Simulation summary

RPBE ΔSCF on r2SCAN+rVV10 geometries gives a surface Ru atom (bonded to 9 Ru, and to O of the adsorbate; level with the adsorbate-free surface's top heavy atom) beside intact adsorbed BuOH on bare Ru(0001) (coverage 0.99 per nm²) (remark: its lab check passed, but had no case like this) a core-level Ru 3d5/2 binding energy (from the Fermi level, calibrated to one measured line) of 279.81 eV and a core-level Ru 3d5/2 binding-energy shift (relative to the substrate's own line) of -0.18 eV.
PBEsol ΔSCF on r2SCAN+rVV10 geometries predicts that a surface Ru atom (bonded to 6 Al and 4 Ru, and to Cl and Mo of the adsorbate; 0.1 Å above the adsorbate-free surface's top heavy atom) beside reacted MoCl5 (split into Cl4Mo (on Al and Ru) and Cl (on Al and Ru)) on bare RuAl(110) (coverage 1.00 per nm²) (remark: its lab check passed, but had no case like this; its calibration, in a metal, may not carry over; other products may be lower) has a core-level Ru 3d5/2 binding energy (from the Fermi level, calibrated to one measured line) of 278.79 eV.
r2SCAN ΔSCF on r2SCAN+rVV10 geometries predicts that a Ru atom (bonded to 7 C) of intact adsorbed tricarbonyl(2,3-dimethylbutadiene)ruthenium on Mo(110), with half a layer of O in threefold hollows (2×1) (coverage 0.89 per nm²) (remark: its lab check passed, but had no case like this; its calibration, in a metal, may not carry over; at best metastable, as a reacted form is lower; less sure for a transition metal in a compound) has a core-level Ru 3d5/2 binding energy (from the Fermi level, calibrated to one measured line) of 280.68 eV.
r2SCAN ΔSCF on r2SCAN+rVV10 geometries predicts that a Ru atom (in a molecule with no bond to the surface; bonded to 10 C) of intact adsorbed (2,4-dimethylpentadienyl)(ethylcyclopentadienyl)ruthenium on amorphous SiO$_{2}$ bearing 4.1 OH groups per square nanometer (surface concentration Γ = 0.69 nm⁻²) (remark: its lab check passed, but had no case like this; one small patch, and a learned potential made the glass; the surface is metastable, as it has a lower form; its calibration, in a metal, may not carry over; less sure for a transition metal in a compound) has a core-level Ru 3d5/2 binding energy (from the vacuum level of the adsorbate-free surface, calibrated to one measured line) of 285.87 eV.
r2SCAN ΔSCF on r2SCAN+rVV10 geometries predicts that a surface Ru atom (bonded to 6 O; 1.1 Å below the surface's top heavy atom; one of 6 alike) of bare RuO2(110) (remark: its calibration, in a metal, may not carry over) has a core-level Ru 3d5/2 binding energy (from the Fermi level, calibrated to one measured line) of 281.12 eV.